First-principles data

gas-phase reaction WO3 → WO2 + O
functional: PBE0-D3(BJ)
remark: not checked against measurements
ΔH_rxn at 298 K: 583.5 kJ mol⁻¹
Δ_rS(298 K, 1 bar): 145 J/(mol K)

gas-phase reaction Mo(CO)5 + HOSiH2OSiH2OH → MoH(OSiH2OSiH2OH)(CO)5, second reactant: a molecular model of a pair of neighbouring silanols; surface modeled: silica
functional: PBE0-D3(BJ)//ωB97X-D3(BJ)
remark: not checked against measurements; the product's new H bridges the metal and a ligand's carbon
heat of reaction ΔH at 298 K: 24.6 kJ mol⁻¹